DFT results

1. Pb6SSe4Te (No. 156): PET-OMat-S (machine-learned potential) min. optical phonon freq. at Γ (imag. as negative) 14.37 cm⁻¹
2. In2LiSbTe2 (No. 119), +1.5% isotropic strain within the (110) plane: DFT-PBEsol min. optical phonon freq. at Γ (imag. as negative) 35.69 cm⁻¹
3. Cd2SSe2Sn2Te (No. 25): PET-MAD-S 1.6 (machine-learned potential) min. optical phonon freq. at Γ (imag. as negative) -60.58 cm⁻¹
4. CoRuTa (No. 194): DFT-PBEsol min. optical phonon freq. at Γ (imag. as negative) 90.03 cm⁻¹
5. CdSSeTe2Zn3 (No. 8): DFT (LDA) min. optical phonon freq. at Γ (imag. as negative) 54.65 cm⁻¹
6. B19 MoRh, +2.4% [010] uniaxial strain, lateral dimensions fixed: HISS min. optical phonon freq. at Γ (imag. as negative) -129.6 cm⁻¹
7. CdHgZn2Se4 (P3m1), at 4 GPa: Stillinger-Weber (force field) min. optical phonon freq. at Γ (imag. as negative) 43.53 cm⁻¹
8. AuCaGeZn2 (No. 107): PET-OMat-S (machine-learned potential) min. optical phonon freq. at Γ (imag. as negative) 70.66 cm⁻¹